Q: What does optB88-vdW//r²SCAN+rVV10 give for the reaction [C6H5N]H* + MoO2(acac)2 → [C6H5N]MoO2(acac)* + Hacac (MoO2(acac)2 = bis(acetylacetonato)dioxomolybdenum) at a full inhibitor layer of aniline (bound by aniline → C6H6N* + ½ H2; 4.5 per nm²), less one molecule per cell, on clean TiN(100) surface (supercell area of 1.78 nm²) (remark: not checked against measurements; its electronic state is in doubt; the top may be a constrained point on the way into the layer)?
A: The transition-state energy (relative to the separated reactants) is -0.56 eV.